Simulation summary

[HSE06 on r2SCAN geometries] amorphous InGaZnO4, Ga atom (bonded to 5 O; 3.48 Å from the defect) at an O vacancy holding one H (charge +1; as H on metal; the missing O was bonded to 1 In, 2 Ga and 1 Zn; nearest metals Ga at 1.9 Å, Zn at 2.1 Å, In at 2.3 Å, Ga at 2.5 Å and Ga at 2.9 Å) (remark: such values missed their lab check; a learned potential made the glass): nuclear quadrupole coupling constant C_Q of ⁷¹Ga = -13.9 MHz